{"formula": "adsorbed SiH2F2 on Si-terminated TaSi2(10-12)", "xc": "r2SCAN+rVV10//rev-vdW-DF2", "remark": "the same calculation in rev-vdW-DF2 missed its lab check on binding energies", "harmonic-oscillator adsorption free energy at 10 Pa, 200 °C [eV]": 0.31, "harmonic-oscillator adsorption free energy at 10 Pa, 300 °C [eV]": 0.57, "harmonic-oscillator adsorption free energy at 10 Pa, 400 °C [eV]": 0.83}
{"formula": "elementary step AlH(CH3)I* → AlH(CH3)* + I* on the Al-terminated (110) surface of γ-TiAl", "xc": "harmonic transition-state theory on optB88-vdW//rev-vdW-DF2", "remark": "the same calculation in rev-vdW-DF2 missed its lab check on barriers", "log10 kf(200 °C) in s⁻¹": 11.8, "log10 kf(300 °C) in s⁻¹": 11.9, "log10 kf(400 °C) in s⁻¹": 11.9, "base-10 logarithm of the per-site reverse rate constant in s⁻¹ at 300 °C and unit coverages": 12.0, "log10 of the reactive uptake coefficient per gas-surface collision at T = 300 °C": 0.0}